Simulation summary

Compound & Space group & System & Method & Remark & Result \\
\hline
Be₂Ge₅N₈ & P2₁/m, No. 11 & temperature: 300 & HSE06 hybrid DFT & - & lattice thermal conductivity along the most conductive direction at 300 K from the Boltzmann transport equation with HSE06 63.64 W/(m K); κL,avg (300 K, isotopically pure, BTE, HSE06) 61.03 W/(m K); fraction of the scattering of heat-carrying phonons arising from four-phonon (4ph) processes in an HSE06 Boltzmann transport calculation at 300 K 1.4 %; mean free path above which phonons carry half of the heat at 300 K (Boltzmann transport, HSE06) 313.7 nm; 300 K lattice thermal conductivity (LTC) along a from the Peierls–Boltzmann equation using HSE06 36.59 W/(m K); κ_lat along the b axis at 300 K from the phonon Boltzmann equation in HSE06 61.97 W/(m K) \\
IrGaSi & Cmce, No. 64 & - & HSE06 hybrid DFT & - & theoretical minimum direct band gap 0.43 eV \\
Rb₄Pt₃S₅ & Fmmm, No. 69 & temperature: 600 & r2SCAN meta-GGA & - & lattice contribution to the c-axis thermal conductivity at 600 K from Boltzmann transport theory at the r2SCAN level 0.33 W/(m K) \\
Mg₁₄CdZnO₁₆ & P4/mmm, No. 123 & - & r2SCAN meta-GGA & - & elastic shear modulus 119 GPa; E 289 GPa \\
KBa₁₁Ru₄H₂₄O₃F & Pm, No. 6 & - & r2SCAN meta-GGA & - & net magnetization 0.00 μB/atom \\
Hf3Si2 & P4/mbm & - & r2SCAN meta-GGA & - & theoretical VBM–CBM gap 0.00 eV \\
CaPr₂Ni₂ & P6̄m2, No. 187 & - & r2SCAN meta-GGA & 4f moments left out & highest magnetic moment on any atom 0.38 μB; saturation magnetic polarisation Js 0.01 T; absolute value of the spin polarization at EF 4 %; energy by which FM order is favored over the best competing order 19 meV per magnetic atom \\
VP₂O₇ & Fdd2, No. 43 & - & r2SCAN+U & - & ΔHf -2.43 eV per atom \\